Computed values

When a (010)-cut slab of As2 Co2 Ni3 (about 11 Å thick (on the ordered crystal's own axes), with Fe for the outermost Co) is calculated with N12, the density of states within about 0.2 eV of the Fermi level is 0.853 states/eV per atom, the spin polarisation near the Fermi level is -12.11 % and the largest spin moment on one atom is 2.225 μB.

We ran HSEsol on the (11-20) face of Au1 In1 Sb1 (P3m1, no. 156) (10.1 Å film) and found that its density of states within about 0.2 eV of the Fermi level is 0.428 states/eV per atom.

We ran r2SCAN on SrMoF6 (Fm-3m) and found that its density of states within about 0.2 eV of the Fermi level is 0.979 states/eV per atom, its spin polarisation near the Fermi level is 100 % and its largest spin moment on one atom is 1.301 μB.

When a (11-20) film of PdNi (about 8 Å thick, with Pt for the outermost Pd) is calculated with HSE06, the density of states within about 0.2 eV of the Fermi level is 0.214 states/eV per atom, the spin polarisation near the Fermi level is -12.34 % and the largest spin moment on one atom is 1.299 μB.

We ran r2SCAN on the (110) face of Ir4 Mg1 Sc5 (P4/mmm, no. 123) (6.6 Å film) and found that its density of states within about 0.2 eV of the Fermi level is 0.680 states/eV per atom.

When the (10-11) face of Co7 Ti6 (R-3m, no. 166) (12.1 Å film) is calculated with r2SCAN (remark: doubtful), the density of states within about 0.2 eV of the Fermi level is 0.976 states/eV per atom and the spin polarisation near the Fermi level is -31.95 %.

When a (100)-cut slab of Cu1 Hf1 Pd2 (about 8 Å thick ({110} on the underlying tetragonal axes)) is calculated with r2SCAN, the density of states within about 0.2 eV of the Fermi level is 0.837 states/eV per atom.

When a (100)-cut slab of Ni5 Rh4 (about 8 Å thick ({110} on the underlying cubic axes), with Co for the outermost Ni) is calculated with HSE06, the density of states within about 0.2 eV of the Fermi level is 0.314 states/eV per atom, the spin polarisation near the Fermi level is -23.35 % and the largest spin moment on one atom is 2.326 μB.

When the (010) surface of La2Cu2O5 (Pbam) (15.6 Å film) is calculated with HSE06, the density of states within about 0.2 eV of the Fermi level is 0.199 states/eV per atom.

We ran HSE06 on the (001) surface of CaCu2In (Pmma) (7.2 Å film) and found that its density of states within about 0.2 eV of the Fermi level is 0.518 states/eV per atom.

We ran BEEF-vdW on the (110) face of Ni1 Pt3 W1 (C2/c, no. 15) (8.4 Å film) and found that its density of states within about 0.2 eV of the Fermi level is 0.994 states/eV per atom.

When the (10-10) face of Cu1 Ge2 Mg3 Sc3 (P-62m, no. 189) (18.1 Å film) is calculated with vdW-DF-C09, the density of states within about 0.2 eV of the Fermi level is 0.453 states/eV per atom.

We ran r2SCAN+SOC on the (100) surface of BaMg2Ge2 (I4/mmm) (4.6 Å film) and found that its density of states within about 0.2 eV of the Fermi level is 0.301 states/eV per atom.

When Pt1 Te2 Ti6 (P-62m, no. 189) is calculated with r2SCAN+SOC, the density of states within about 0.2 eV of the Fermi level is 0.639 states/eV per atom.

We ran PBEsol on the (110) face of Al3 Ti2 (P4/m, no. 83) (13.3 Å film) and found that its density of states within about 0.2 eV of the Fermi level is 0.837 states/eV per atom.

We ran PBEsol on the (100) face of Al8 Mo3 (C2/m, no. 12) (4.5 Å film) and found that its density of states within about 0.2 eV of the Fermi level is 0.621 states/eV per atom.

We ran r2SCAN on the (001) face of B12 Lu1 (Fm-3m, no. 225) (3.7 Å film) and found that its density of states within about 0.2 eV of the Fermi level is 0.298 states/eV per atom.

We ran HISS on the (11-20) face of Cu1 In1 Pd2 (P3m1, no. 156) (5.8 Å film) and found that its density of states within about 0.2 eV of the Fermi level is 0.334 states/eV per atom.

We ran r2SCAN on the (101) surface of LuAu4 (I4/m) (10.5 Å film) and found that its density of states within about 0.2 eV of the Fermi level is 0.345 states/eV per atom.

When Ag4 Cu3 (C2/m, no. 12) is calculated with SCAN+rVV10, the density of states within about 0.2 eV of the Fermi level is 0.270 states/eV per atom.

We ran HISS on the (101) face of Ag1 Ca5 Pd4 (P4/mmm, no. 123) (13.7 Å film) and found that its density of states within about 0.2 eV of the Fermi level is 0.378 states/eV per atom.

When B2 V2 Zr1 (I4/mmm, no. 139) is calculated with r2SCAN, the density of states within about 0.2 eV of the Fermi level is 0.452 states/eV per atom.

When the (010) face of Hf2 In3 Zr1 (Cmmm, no. 65) (19.7 Å film) is calculated with r2SCAN+SOC (remark: doubtful), the density of states within about 0.2 eV of the Fermi level is 0.620 states/eV per atom.

When the (110) face of Cr1 Mo1 (Pm-3m, no. 221) (8.4 Å film) is calculated with HSE12s, the density of states within about 0.2 eV of the Fermi level is 0.660 states/eV per atom.